First-principles data

Compound	Symmetry	Case	Theory	Remark	Result
rhombohedral Co9NbTa2	#166	-	r2SCAN	without LO-TO splitting	highest phonon wavenumber at q = 0 (without LO–TO splitting) 298 1/cm
monoclinic AlIn3P2Sb2	#6	point defect Sn_{P} (next to 1 Al and 3 In), 1 in every 8 substituted	r2SCAN	-	lattice constant a 6.183 Å; unit cell dimension b 4.280 Å; c lattice constant 8.776 Å; mean dopant-site bond length (CN = 4) 2.703 Å; relative change in volume per atom 1.966 %
hexagonal GaInNb4B2	#187	neutral point defect V_{B}, 32 atoms/cell	PBEsol	-	density of states N(E) averaged over approximately EF ± 0.4 eV 0.479 states/eV per atom
RbSiH3	P21/m	(100) surface, 13.8 Å film	HSE06	-	ionization energy 4.93 eV